{"compound": "layer of atomic chlorine adsorbed on the nitrogen-terminated (10-11) face of ε-TaN", "system": "lateral cell area: 1.12 nm²", "method": "RPBE//rev-vdW-DF2", "remark": "not checked against measurements; the surface itself rearranges; lies above a mixture of thinner and denser layers in rev-vdW-DF2", "mean formation energy per adsorbate (11.6 per nm², against Cl2(g)) [eV]": -1.34}
{"compound": "Al(CH3) on Ru(0001)", "system": "lateral cell area: 1.02 nm²", "method": "r2SCAN+rVV10//rev-vdW-DF2", "remark": "not checked against measurements; at best metastable in rev-vdW-DF2; a forced packing, past saturation", "mean formation energy per adsorbate (12.8 per nm², against Al(s), CH4(g) and H2(g)) [eV]": -0.19, "mean formation energy per adsorbate (13.8 per nm², against Al(s), CH4(g) and H2(g)) [eV]": 0.31}
{"compound": "an adlayer of CH2CHCH2 on Ir(211)", "system": "1.09 nm² cell", "method": "RPBE//rev-vdW-DF2", "mean formation energy per adsorbate (0.9 per nm², against CH4(g) and H2(g)) [eV]": 1.87, "mean formation energy per adsorbate (1.8 per nm², against CH4(g) and H2(g)) [eV]": 1.93, "mean formation energy per adsorbate (2.7 per nm², against CH4(g) and H2(g)) [eV]": 2.10, "mean formation energy per adsorbate (3.7 per nm², against CH4(g) and H2(g)) [eV]": 2.55, "mean formation energy per adsorbate (4.6 per nm², against CH4(g) and H2(g)) [eV]": 3.06, "mean formation energy per adsorbate (5.5 per nm², against CH4(g) and H2(g)) [eV]": 3.49}
{"compound": "adlayer of acac on Sc/Si-terminated ScSi(010) (axes c < a < b)", "system": "1.6 nm² cell, acac: acetylacetonate", "method": "rev-vdW-DF2", "remark": "not checked against measurements; the program warned about an electronic state; may be far too high, as forms that rebuild the surface were set aside", "mean formation energy per adsorbate (4.4 per nm², against CH4(g), H2O(g) and H2(g)) [eV]": 3.16}
{"compound": "atomic H adlayer on Si-terminated HfSi(210) (b < c < a)", "system": "lateral cell area: 1.07 nm²", "method": "RPBE//rev-vdW-DF2", "remark": "not checked against measurements; lies above a mixture of thinner and denser layers in rev-vdW-DF2", "mean formation energy per adsorbate (9.4 per nm², against H2(g)) [eV]": -0.01}
{"compound": "an adlayer of NH2 on Ni/Si-terminated NiSi(010) (axes b < a < c)", "system": "1.16 nm² cell", "method": "RPBE//rev-vdW-DF2", "remark": "not checked against measurements; the surface itself rearranges; at best metastable in rev-vdW-DF2; the program warned about an electronic state; may be far too high, as forms that rebuild the surface were set aside", "mean formation energy per adsorbate (13.9 per nm², against NH3(g) and H2(g)) [eV]": 0.39}
{"compound": "adlayer of PtCp on Pt(111)", "system": "lateral cell area: 1.29 nm²", "method": "rev-vdW-DF2", "remark": "not checked against measurements", "mean formation energy per adsorbate (0.8 per nm², against Pt(s), CH4(g) and H2(g)) [eV]": 5.04, "mean formation energy per adsorbate (3.1 per nm², against Pt(s), CH4(g) and H2(g)) [eV]": 5.03, "mean formation energy per adsorbate (5.4 per nm², against Pt(s), CH4(g) and H2(g)) [eV]": 6.07}
{"compound": "adsorption layer of NH2 on the (021) facet of TiSi2 (C49 phase, silicon termination, cell edges a < c < b)", "system": "lateral cell area: 1.36 nm²", "method": "RPBE//rev-vdW-DF2", "remark": "not checked against measurements; the surface itself rearranges; may be far too high, as forms that rebuild the surface were set aside", "mean formation energy per adsorbate (16.2 per nm², against NH3(g) and H2(g)) [eV]": 0.38}